Ga–As oxidation by Br₂(aq) in GaAs modeled as the GaCl₂(H₂O)-AsH₂ cluster, 3 additional explicit water molecules, 1 M etchant, stepwise oxidation by ωB97M-V/SMD//B3LYP-D4 (remark: this method missed its lab check; includes the metal's uptake of water; the metal may hold too few waters) => Gibbs energy of the intermediate relative to the separated reactants (with the bond whole and no new group other than water on the metal after the oxidant has split, 25 °C) -158.9 kJ/mol